The Al_Si-Ni_i associate in diamond cubic elemental silicon (Fd-3m, No. 227) (charge 0, spin 1/2, about Cs symmetry, nucleus: Si with 4 Si at 2.34 to 2.36 Å, 4.48 Å from the atom with the most spin, mean of 2 alike) was studied in HSE06 (remark: rough, as it's sensitive to the k-mesh; the isotropic part lacks core polarization), where its isotropic ²⁹Si hyperfine parameter A_iso equals -6.69 MHz and its ²⁹Si dipolar hyperfine coupling T (A∥ = a_iso + 2T) equals -1.83 MHz. Within PBEsol on HSE06 geometries, the Fe_i defect in β-trisilicon tetranitride (P63/m, No. 176) (charge 0, spin 1, about S6 symmetry, nucleus: Si with 4 N at 1.73 to 1.75 Å, 2.77 Å from the atom with the most spin, mean of 6 alike) (remark: the isotropic part lacks core polarization) is found to have an isotropic ²⁹Si hyperfine parameter A_iso of 2.57 MHz and a ²⁹Si dipolar hyperfine coupling T (A∥ = a_iso + 2T) of -0.46 MHz. The N_i-N_i associate in 4H-carborundum (4H polytype, charge +1, spin 1/2, about C1 symmetry, nucleus: Si with 4 C at 1.85 to 1.90 Å, 2.77 Å from the atom with the most spin) was studied in r²SCAN on HSE06 geometries (remark: this charge is never the stable one; the isotropic part lacks core polarization), where its isotropic ²⁹Si hyperfine parameter A_iso equals -105 MHz and its ²⁹Si dipolar hyperfine coupling T (A∥ = a_iso + 2T) equals -13.7 MHz. Within PBEsol on HSE06 geometries, the P_O defect in α-quartz silicon dioxide (charge 0, spin 1/2, about C1 symmetry, nucleus: Si with 3 O at 1.61 to 1.62 Å and 1 P at 2.17 Å, 2.17 Å from the atom with the most spin, mean of 2 alike) (remark: the isotropic part lacks core polarization) is found to have an isotropic ²⁹Si hyperfine parameter A_iso of 29.5 MHz and a ²⁹Si dipolar hyperfine coupling T (A∥ = a_iso + 2T) of -1.04 MHz.